DFT results

crystal & space group & theory & N(E) within ~0.4 eV of EF [states/eV per atom] & spin polarization ratio near the Fermi energy [%] & ω_max(Γ) of the simulation cell [cm^-1] & maximum local spin moment [Bohr magnetons] \\
\hline
FePtNi2 & F222 & r²SCAN & 0.743 & -61.93 & 268.8 & 3.279 \\